First-principles data

trigonal O₆SbTiY [P-31c, #163] by DFT-r2SCAN → K/μ 2.15, longitudinal elastic wave velocity (v_l) 7.07 km/s, v_t 3.79 km/s, average sound velocity 4.23 km/s, Debye temp. 543 K, lower limit of lattice thermal conductivity 1.5 W/(m·K)
monoclinic Ag₂AsCr₂S₆ [C2/m, #12] by DFT-r2SCAN → electron effective mass along b 3.5 m₀, m_e* along a 3.8 m₀, m_e* (⊥ ab) 9.2 m₀
Er5Si3C [P63/mcm] by DFT-r2SCAN → E_form -0.7 eV atom⁻¹
triclinic Ag₅Au₅Mg [P-1, #2] by DFT-r2SCAN → electronic density of states N(E_F) with SO coupling 0.26 per eV per atom
monoclinic Cr₅Se₈Tl [C2/m, #12] by DFT-r2SCAN → opposite-spin valence band edge below the VBM 0.31 eV, opposite-spin conduction band edge above the CBM 0.62 eV
monoclinic AsLa₄S₂Se [P2/m, #10] by r²SCAN+rVV10 → stiffness coefficient c11 136 GPa, stiffness coefficient c12 42.7 GPa, stiffness coefficient c13 61.5 GPa, stiffness coefficient c22 136 GPa, stiffness coefficient c23 61.7 GPa, stiffness coefficient c33 114 GPa
cubic B₇BrCr₃O₁₃ [F-43c, #219] by r²SCAN+U → valence-band separation E_v1 − E_v2 within the VBM spin channel 0.00 eV
rhombohedral Ti₂Zn₉Zr [R-3m, #166] by DFT-r2SCAN → total magnetic moment per atom 0.0 μ_B/atom
rhombohedral Cl₁₈Ta₆Th [R-3, #148] by r²SCAN+rVV10 → ⟨q_Bader⟩(Th) 2.63 e, ⟨q_Bader⟩(Ta) 1.43 e, ⟨q_Bader⟩(Cl) -0.62 e
Ag5Al4 [C2/m] by DFT-r2SCAN → ρ × λ (worst axis) 17.0 ×10⁻¹⁶ Ω m²
ScMg4Rh5 [P4/mmm] by DFT-r2SCAN → occupation n_3d per Sc atom 1.8, band center ε_3d − E_F of occupied Sc states -2.37 eV, occupation n_4d per Rh atom 8.8, band center ε_4d − E_F of occupied Rh states -1.92 eV
tetragonal Ni₂PdY₅ [I4/mcm, #140] by DFT-r2SCAN → total magnetic moment per atom 0.1 μ_B/atom
epsilon-zinc hydroxide by DFT-r2SCAN → principal EFG component V_zz at the Zn site -1.58 ×10²¹ V/m², Zn-site field-gradient asymmetry parameter 0.35, unsigned quadrupole coupling constant (QCC) of Zn 4.65 MHz, highest nuclear quadrupole resonance frequency of zinc 1.36 MHz
monoclinic Ga₂Sn₅Sr₅ [C2/m, #12] by DFT-r2SCAN → ⟨q_Bader⟩(Sr) 1.36 e, ⟨q_Bader⟩(Ga) -0.56 e, ⟨q_Bader⟩(Sn) -1.14 e
rhombohedral Ga₄IrRh₂Sr [R-3m, #166] by DFT-r2SCAN → position of the reflectivity dip 440 nm, reflectance at the dip 38 %
Ti4V2Mo5 [P-1] by DFT-r2SCAN → occupation n_3d per Ti atom 2.9, band center ε_3d − E_F of occupied Ti states -1.47 eV, occupation n_3d per V atom 3.9, band center ε_3d − E_F of occupied V states -1.36 eV, occupation n_4d per Mo atom 5.4, band center ε_4d − E_F of occupied Mo states -2.15 eV